According to r2SCAN ΔSCF on r2SCAN+rVV10 geometries, a surface Al atom (bonded to 3 N, and to Ru of the adsorbate; 0.3 Å above the adsorbate-free surface's top heavy atom) beside intact adsorbed Ru(EtCp)2 on clean (10-10)-oriented AlN surface (coverage 0.59 per nm²) (remark: its lab check passed, but had no case like this; partly dissociated, with a bond stretched by over 18%; its calibration, in a metal, may not carry over) has a core-level Al 2p3/2 binding energy (from the vacuum level of the adsorbate-free surface, calibrated to one measured line) of 77.71 eV.